Calculated properties

With r²SCAN with semicore states, we obtain for an O atom (bonded to 4 In at 2.05 to 2.43 Å) in amorphous In-Ga oxide (In:Ga = 2:1) (defect-free, quenched sample 2) (remark: such values missed their lab check; a learned potential made the glass) a nuclear quadrupole coupling constant C_Q of ¹⁷O of -3.16 MHz.